With PBEsol on r²SCAN+rVV10 geometries, we obtain for a slab model of the tetragonal HfO$_2$ (101) surface (P42/nmc, free-standing, 6 cation layers) (indexed on a 3.6 × 3.6 × 5.2 Å cell, bare, doped with 1 Si for Hf per 45 Å² cell, dopants in the second cation layer) (remark: not checked against measurements) an energy to dissolve Si, consuming low cristobalite and producing monoclinic HfO$_2$ of 0.625 eV per Si and a change in vacuum-level offset upon doping (face nearer the dopants minus far face) of 0.17 eV.